When one H2 molecule in amorphous phase of Ta₃N₅ (lowest-energy solute site in one amorphous cell, centred 2.43 Å from the nearest atom of the solute-free host, minimum solute–host separation r(H–N) = 2.11 Å) is calculated with rev-vdW-DF2 on r2SCAN+rVV10 geometries (remark: not checked against measurements; a learned potential made the glass; for the intact gas, which may also react with the glass), the incorporation energy relative to the isolated gas species (negative if bound) is 0.26 eV.
When I trapped at a vacancy of Al in RuAl (space group Pm-3m) (I next to 8 Ru and 6 Al, including the vacancy's formation, I taken from HI with release of H2, removed Al referred to the pure element) is calculated with RPBE on rescaled r2SCAN geometries (remark: not checked against measurements), the solution energy E_sol excluding zero-point energy is 3.71 eV and the impurity solution energy after r2SCAN zero-point correction is 3.74 eV.